We ran DFT (r2SCAN) on Cr on Ga's site in beta-Ga2O3 (C2/m) (octahedral Ga site, charge +1, 2 unpaired electrons) and found that its off-centre shift of chromium relative to the lattice site is 0.03 Å.